At the optB86b-vdW+U level, Ti2BiAlO6 in #146 shows a density of states within about 0.4 eV of the Fermi level of 0.334 states/eV per atom, a spin polarisation near the Fermi level of 43.22 % and a largest spin moment on one atom of 0.844 μB.
According to DFT (PBE), a neutral missing antimony atom in In2GaAs2Sb in #156 (calculated in a cell of 24 atoms) has a density of states within about 0.4 eV of the Fermi level of 0.185 states/eV per atom.
At the rev-vdW-DF2 level, ordered Hf0.6Ti0.4N in #166 shows a density of states within about 0.4 eV of the Fermi level of 0.342 states/eV per atom.
According to DFT (PBE), neutral yttrium on the cobalt site in YScCo4B4 in #123 (calculated in a cell of 40 atoms) has a density of states within about 0.4 eV of the Fermi level of 0.541 states/eV per atom.
At the rev-vdW-DF2 level, MoRu in #187 shows a density of states within about 0.4 eV of the Fermi level of 0.950 states/eV per atom.
According to SCAN, neutral titanium on the silicon site (next to 5 Si, 2 Ta and 3 Ti) in TiTa2Ge2Si4 in #5 (calculated in a cell of 27 atoms) has a density of states within about 0.4 eV of the Fermi level of 0.335 states/eV per atom.
According to BLYP, substitutional arsenic on the sulfur site in CuGaSSe in #156 (x_As = 11.1%) has a density of states within about 0.4 eV of the Fermi level of 0.196 states/eV per atom.
According to DFT (PBEsol), YGa2 in #191 has a density of states within about 0.4 eV of the Fermi level of 0.467 states/eV per atom.
According to DFT-LDA, a neutral missing molybdenum atom in molybdenum mononitride (MoN) in #156 (calculated in a cell of 36 atoms) has a density of states within about 0.4 eV of the Fermi level of 0.445 states/eV per atom.
According to DFT (PBEsol), Cr substituting for Ta in TaSiC2 in P63mc (1 in 8) has a density of states within about 0.4 eV of the Fermi level of 0.354 states/eV per atom, a spin polarisation near the Fermi level of 5.61 %, a net spin moment of the cell of 2.133 μB and a largest spin moment on one atom of 1.962 μB.
According to PW91, substitutional selenium on the nitrogen site in tantalum heminitride (Ta2N) in #164 (1 in every 9 substituted) has a density of states within about 0.4 eV of the Fermi level of 0.448 states/eV per atom.
At the DFT-LDA level, substitutional scandium on the calcium site in CaPtSi3 in #107 (1 in every 5 substituted) shows a density of states within about 0.4 eV of the Fermi level of 0.300 states/eV per atom.
At the DFT (PBEsol) level, Zn substituting for Ni in Fe3CoNi2 in P4/mmm (12.5% Zn) shows a density of states within about 0.4 eV of the Fermi level of 1.043 states/eV per atom, a spin polarisation near the Fermi level of -22.66 %, a net spin moment of the cell of 38.58 μB and a largest spin moment on one atom of 2.503 μB.
At the DFT (PBEsol) level, W2MoSi6 in #12 shows a density of states within about 0.4 eV of the Fermi level of 0.126 states/eV per atom.
At the DFT (PBE) level, PbGeCSi in #160 shows a density of states within about 0.4 eV of the Fermi level of 0.090 states/eV per atom.
According to revPBE, NiSb2 in Pnnm has a density of states within about 0.4 eV of the Fermi level of 0.449 states/eV per atom.
At the r2SCAN meta-GGA level, substitutional molybdenum on the niobium site in ordered Ta0.8Nb0.2N in #187 (1 in every 4 substituted) shows a density of states within about 0.4 eV of the Fermi level of 0.065 states/eV per atom.
At the DFT (PBEsol) level, a neutral tin self-interstitial in Sn4As3 in #166 (calculated in a cell of 28 atoms) shows a density of states within about 0.4 eV of the Fermi level of 0.364 states/eV per atom.
At the DFT (PBE) level, neutral mercury on the iodine site in Hg2AsI in #160 (calculated in a cell of 28 atoms) shows a density of states within about 0.4 eV of the Fermi level of 0.212 states/eV per atom.
At the DFT-LDA level, substitutional magnesium on the silicon site (next to 1 Ge and 3 Si) in Si2CGe in #160 (1 in every 14 substituted) shows a density of states within about 0.4 eV of the Fermi level of 0.152 states/eV per atom.
At the DFT (PBE) level, the (10-10) surface of hcp Au in P63/mmc (5.0 Å film) shows a density of states within about 0.4 eV of the Fermi level of 0.279 states/eV per atom.
According to PBE+D3(BJ), V substituting for Ta in TaWS2Se2 in P3m1 (1 in 4) has a density of states within about 0.4 eV of the Fermi level of 0.321 states/eV per atom, a spin polarisation near the Fermi level of -5.62 %, a net spin moment of the cell of 1.837 μB and a largest spin moment on one atom of 0.977 μB.
At the PBE+D3(BJ) level, Sb substituting for Ta in TaNbSSe3 in P3m1 (1 in 4) (remark: doubtful) shows a density of states within about 0.4 eV of the Fermi level of 0.569 states/eV per atom.
According to revPBE, substitutional platinum on the copper site in WMoCuAl5 in #123 (1 in every 4 substituted) has a density of states within about 0.4 eV of the Fermi level of 0.284 states/eV per atom.